First-principles data

Formula; System; Method; Remark; Result
β-Si3N4(0001) with 6.0 NH2 and 6.0 NH per nm²; band of the symmetric N-H stretch of weakly hydrogen-bonded NH2 bonded to Si (4 modes per cell) at the reacting site before the step N-H* + Hf(MeCp)2Me(OMe) → N-Hf(MeCp)2(OMe)* + CH4, 1.5 nm² cell; rev-vdW-DF2; such values missed their lab check in r2SCAN+rVV10; harmonic vibrational frequency (intensity-weighted average) 3391 cm-1
bare α-quartz SiO2(0001), closed by siloxane bridges; gain peak (mostly the antisymmetric C-H stretch of CH3 bonded to N) in the infrared difference spectrum (after less before, reacting groups only, field normal to the surface, 20 cm-1 line width) of the step Hf(NEtMe)4 → Hf(NEtMe)3* + NEtMe*, slab model with a cell area of 1.4 nm²; r²SCAN+rVV10; "such values missed their lab check in r2SCAN+rVV10; the product may have lower forms"; wave number (harmonic) 2982 cm-1
Si(100)-(2×1), with one NH2 and one H on each dimer, and every NH2 on the same side of the row; "band of the Hf-N stretch of NH bonded to Hf and Si (mixed with the skeletal bend at Si bonded to N and three Si; one mode per cell) at the reacting site after the step N-H* + HfCl4 → N-HfCl3* + HCl, 1.2 nm² cell"; PBEsol; the product may have lower forms; wave number (harmonic) 582 cm-1
monoclinic hafnium oxide; pair made of a C dopant on an O site and a Lu dopant on a Hf site (C_O–Lu_Hf), charge 0, at a 3-fold site of O, C1 symmetry, local vibrational mode: the only one; RPBE at r²SCAN's lattice; its lab check passed, but had no case like this; wave number within the harmonic approximation 872 cm-1